{"formula": "Tl2O (thallium(I) oxide)", "case": "fluorine substitutional on oxygen (F_O) in a sheet, 1 out of 12", "xc": "PBEsol", "calculated largest E_g near the Fermi energy [eV]": 0.558, "calculated energy separation between the highest filled and lowest empty states [eV]": 0.000}
{"formula": "Ti3Ta2Ru5", "sg": "P2/m, monoclinic", "xc": "r2SCAN", "enthalpy of formation [eV per atom]": -0.66}
{"formula": "LiBiCl2Br2", "sg": "Cmmm, orthorhombic", "case": "2D sheet, number of layers: 1", "xc": "PBE0@PBE", "E_vac − E_CBM [eV]": 3.06}
{"formula": "shandite Ni3Sn2S2", "xc": "SCAN", "remark": "doubtful", "N(E) within ~0.4 eV of E_F [states/eV per atom]": 0.434}
{"formula": "InGa4Sb5", "sg": "R3m, rhombohedral", "case": "(11-20) slab, 8.8-Å-thick slab", "xc": "RPBE", "calculated minimum vertical band gap [eV]": 1.129}
{"formula": "Cu2InGaO4", "sg": "P-3m1, trigonal", "case": "(11-20) slab, 6.3-Å-thick slab", "xc": "LDA", "E_vac − E_CBM [eV]": 4.83}
{"formula": "petříčekite (copper diselenide)", "case": "(100) slab, 5.0-Å-thick slab", "xc": "SevenNet-l3i5 (machine-learned potential)", "surface energy [J m⁻²]": 0.20}
{"formula": "Ru2PtNi", "sg": "P3m1, trigonal", "xc": "LDA", "N(E) within ~0.2 eV of E_F [states/eV per atom]": 1.269, "average Fermi velocity [10⁵ m/s]": 3.194}
{"formula": "tetragonal gamma-lithium aluminate", "case": "(001) slab, 4.7-Å-thick slab", "xc": "PBEsol", "VBM depth below vacuum [eV]": 6.10}
{"formula": "Al6N4AsP", "sg": "Cm, monoclinic", "xc": "PBE", "average volume per atom [Å3/atom]": 13.6}
{"formula": "Al3InAs4", "sg": "P-43m, cubic", "xc": "PBE+D3", "highest Γ-point phonon frequency of the simulation cell [cm-1]": 362.3}
{"formula": "SrPdCdGa2", "sg": "P4/nmm, tetragonal", "case": "(110) slab, 8.8-Å-thick slab", "xc": "revPBE", "calculated band gap [eV]": 0.00}
{"formula": "Si3GeSn2", "sg": "Imm2, orthorhombic", "case": "(100) slab, hydrogen-terminated film, 8.2 Å thick", "xc": "LDA", "remark": "doubtful: it includes the strain energy of another functional's geometry", "excess energy per unit surface area vs. the bulk and free H2 molecules [J m⁻²]": 0.016}
{"formula": "TiO2 (titanium dioxide)", "sg": "Pnma, orthorhombic", "case": "(001) slab, 18.1-Å-thick slab", "xc": "r2SCAN", "surface energy [J m⁻²]": 0.85, "expt.": "TiO2 (rutile, P42/mnm): mean surface energy 2.2 J/m² (anhydrous surface)"}
{"formula": "Ti2Al5", "sg": "R-3m", "xc": "optB88-vdW", "N(E) within ~0.4 eV of E_F [states/eV per atom]": 0.653}
{"formula": "Mg2BrCl3", "sg": "C2/m, monoclinic", "case": "2D sheet, number of layers: 1", "xc": "HSE06", "calculated minimum vertical band gap [eV]": 6.916}
{"formula": "MoWP2O10", "sg": "P4mm, tetragonal", "xc": "PBE", "remark": "doubtful: it includes the strain energy of another functional's geometry", "enthalpy of formation [eV per atom]": -1.96}
{"formula": "SnSb (tin antimonide)", "case": "slab model of the (100) surface, ~15 Å thick, outermost Sn replaced by Ge", "xc": "PBEsol", "remark": "doubtful", "N(E) within ~0.2 eV of E_F [states/eV per atom]": 0.411}
{"formula": "NaTiNBr", "sg": "R3m, rhombohedral", "xc": "MACE-MPA-0 (machine-learned potential)", "C44 [GPa]": 26.42}
{"formula": "CuBiOTe", "sg": "P4/nmm, tetragonal", "case": "(100) slab, 8.0-Å-thick slab", "xc": "r2SCAN", "E_vac − E_CBM [eV]": 3.62}
{"formula": "GeSiO4", "sg": "Cmmm, orthorhombic", "case": "nitrogen substitutional on oxygen (N_O) (next to 2 Ge and 1 Si), 1 out of 16", "xc": "HSE06@PBE", "calculated energy separation between the highest filled and lowest empty states [eV]": 2.545, "net spin magnetisation per cell [μ_B]": 1, "largest local spin magnetic moment μ_spin [μ_B]": 0.286}
{"formula": "TiNbO4", "sg": "Cmmm, orthorhombic", "case": "(010) slab, 3.4-Å-thick slab", "xc": "r2SCAN", "workfunction [eV]": 5.32}
{"formula": "GaN (gallium nitride)", "case": "neutral missing gallium atom (v_Ga), supercell of 36 atoms, under gallium-rich conditions", "xc": "PBE", "remark": "doubtful", "defect formation energy [eV]": 6.96}
{"formula": "CsKF2", "sg": "P4/mmm, tetragonal", "case": "strontium substitutional on cesium (Sr_Cs), 1 out of 8", "xc": "PBE", "substitutional energy [eV]": -0.40}
{"formula": "TiMo2RuN2", "sg": "Imm2", "xc": "PBE", "N(E) within ~0.2 eV of E_F [states/eV per atom]": 0.539}
{"formula": "NiSi2 (nickel disilicide)", "sg": "Fm-3m, cubic", "xc": "MS2", "N(E) within ~0.4 eV of E_F [states/eV per atom]": 0.285}
{"formula": "cubic sodium thiophosphate", "case": "(001) slab, 6.9-Å-thick slab", "xc": "PBE+D3(BJ)", "E_vac − E_CBM [eV]": 3.29}
{"formula": "alpha-molybdenum trioxide", "case": "2D sheet, layer count 2", "xc": "PBE0@PBE", "E_vac − E_CBM [eV]": 6.01, "expt.": "MoO3 (Pnma): electron affinity 6.4 eV"}
{"formula": "HfZrSe4", "sg": "C2/m, monoclinic", "case": "2D sheet, layer count 3", "xc": "PBEsol", "E_vac − E_CBM [eV]": 5.25}
{"formula": "CdI2-type magnesium iodide", "case": "2D sheet, layer count 3", "xc": "HSE06+D3(BJ)", "calculated minimum vertical band gap [eV]": 4.902}
{"formula": "Ga3TeS2", "case": "sheet", "xc": "LDA", "E_vac − E_CBM [eV]": 4.10}
{"formula": "Ge6SiC", "sg": "P3m1", "case": "Ga substituting for Ge (site 3 of 6), 1 in 24", "xc": "r2SCAN", "substitutional energy [eV]": 0.08}